Calculations on thermal ALD of NiSi on Ni/Si-terminated NiSi(111) from NiCp(NO), then SiH3CH3 (doses: 10 Pa for 2 s then 100 Pa for 10 s, with 5 s purges) with a mean-field microkinetic model on r²SCAN+rVV10//rev-vdW-DF2 (worse than guessing on published processes) (remark: this model missed its lab check; the model has no sink for the precursor's carbon, so any that stays limits growth; saturation is unsure, as dense layers rebuild the surface; no growth of NiSi, with solid C favoured; that may be false, as this functional puts deposition too far uphill) yield a net areal density of Ni atoms added per cycle at 300 °C of 0.0082 atoms/nm² and a net areal density of Si atoms added per cycle at 300 °C of 0.00 atoms/nm².
With a mean-field microkinetic model on rev-vdW-DF2 (worse than guessing on published processes), we obtain for a two-step thermal ALD cycle Ni(dmap)2 → N2O depositing Ni on Ni(111) (doses: 10 Pa for 2 s then 100 Pa for 10 s, with 5 s purges, dmap: 1-dimethylamino-2-propoxide) (remark: this model missed its lab check; may miss an oxide, with no Hubbard U; the model has no sink for the precursor's carbon, so any that stays limits growth; self-limited growth, with solid C favoured; not yet steady) a net areal density of Ni atoms added per cycle at 200 °C of 6.7 atoms/nm².
Calculations on thermal ALD of NiSi2 on Si-terminated NiSi2(111) from Ni(EtCp)2, then SiH4, then H2 (doses: 10 Pa for 2 s then 100 Pa for 10 s then 100 Pa for 10 s, with 5 s purges) with a mean-field microkinetic model on r²SCAN+rVV10//rev-vdW-DF2 (worse than guessing on published processes) (remark: this model missed its lab check; growth from the precursor alone may be false; the model has no sink for the precursor's carbon, so any that stays limits growth; saturation is unsure, as dense layers rebuild the surface; self-limited growth, off the film's composition) yield a net areal density of Ni atoms added per cycle at 200 °C of 0.35 atoms/nm², a net areal density of Si atoms added per cycle at 200 °C of 0.20 atoms/nm², a net areal density of Ni atoms added per cycle at 300 °C of 7.3 atoms/nm² and a net areal density of Si atoms added per cycle at 300 °C of 3.4 atoms/nm².